First-principles data

Calculations on ScPd2In4 [P4/mmm] with r2SCAN meta-GGA yield a magnetic moment of 0.00 μB/atom. Calculations on Ti7Sr24GeO40 [I-4m2, tetragonal] with r²SCANh yield a magnetic moment of 0.00 μB/atom. With r2SCAN meta-GGA, we obtain for GaBeCuSe3 [C222_1, orthorhombic] a magnetic moment of 0.00 μB/atom. With r²SCAN+rVV10, we obtain for ZrK4Se4 [P4_2/nmc, tetragonal] a magnetic moment of 0.00 μB/atom. Calculations on MoV2 [Fmmm, orthorhombic] with r2SCAN meta-GGA yield a magnetic moment of 0.00 μB/atom. Calculations on WMnLuKO6 [P2_1, monoclinic] with r²SCAN+U yield a magnetic moment of 0.00 μB/atom. With r2SCAN meta-GGA, we obtain for Au4Pd3La2 [Cmcm, orthorhombic] a magnetic moment of 0.00 μB/atom. Calculations on Ga3LaCaO7 [Cmm2, orthorhombic] with HSE06 hybrid DFT yield a magnetic moment of 0.00 μB/atom. With r²SCAN+U, we obtain for Sr7W16SbO48 [P1] (remark: the magnetic order is undecided) a magnetic moment of 0.24 μB/atom. Calculations on CdNi6Y12 [Im-3, cubic] with r2SCAN meta-GGA (remark: the magnetic order is undecided) yield a magnetic moment of 0.10 μB/atom. With DFT (PBEsol), we obtain for ScCu2 [I4/mmm] a magnetic moment of 0.00 μB/atom. With rev-vdW-DF2, we obtain for 1T-HfS2 a magnetic moment of 0.00 μB/atom. Calculations on BiSr2H [P4/nmm, tetragonal] with r²SCAN+rVV10 yield a magnetic moment of 0.00 μB/atom. With r²SCAN+rVV10, we obtain for MoNa3Cl6 [P-31c, trigonal] a magnetic moment of 0.00 μB/atom. With vdW-DF-cx, we obtain for NbTe5 [Cmcm, orthorhombic] a magnetic moment of 0.00 μB/atom. Calculations on rock-salt BaS with r2SCAN meta-GGA yield a magnetic moment of 0.00 μB/atom.